DFT results

Task: estimate the r²SCAN+rVV10 result for 4H-niobium diselenide.
Answer: wavelength at the reflectance minimum 690 nm and dip reflectance 32 %

Task: estimate the r²SCAN result for Hf2CoNi intermetallic (Fm-3m, cubic).
Answer: wavelength at the reflectance minimum 410 nm and dip reflectance 40 %

Q: What does r²SCAN give for damiaoite (PtIn2)?
A: The wavelength at the reflectance minimum is 460 nm and the dip reflectance is 34 %.

Task: estimate the r²SCAN result for SrMg4In8 intermetallic (I4/mmm, tetragonal).
Answer: wavelength at the reflectance minimum 660 nm and dip reflectance 75 %

Task: estimate the r²SCAN result for BaPt4Sn12 (Im-3).
Answer: wavelength at the reflectance minimum 640 nm and dip reflectance 50 %

Q: What does r²SCAN give for CaCoNiB2 (I-4m2)?
A: The wavelength at the reflectance minimum is 410 nm and the dip reflectance is 33 %.

Q: What does r²SCAN give for TiMnRhPt intermetallic (F-43m, cubic)?
A: The wavelength at the reflectance minimum is 610 nm and the dip reflectance is 47 %.

Q: What does r²SCAN give for Hf3Ir2Ga3 (P-62m)?
A: The wavelength at the reflectance minimum is 400 nm and the dip reflectance is 48 %.